DFT results

r2SCAN meta-GGA gives an O atom (neighbours Ga at 1.88 Å (which has 4 O), In at 2.06 Å (5 O), In at 2.10 Å (5 O); 2.52 Å from the defect) at an O vacancy holding one H (charge -1; as H on metal; the missing O was bonded to 1 In, 1 Ga and 1 Zn; nearest metals In at 1.9 Å, Ga at 2.1 Å, Zn at 2.1 Å, Ga at 2.8 Å and Ga at 3.2 Å) in amorphous InGaZnO4 (remark: such values missed their lab check; a learned potential made the glass; it may ionize in a larger cell; metals trap two of the electrons, and in HSE06 such forms are almost never as stable as charge +1) a ¹⁷O quadrupole coupling constant (C_Q) of 4.92 MHz and a η_Q of 0.27.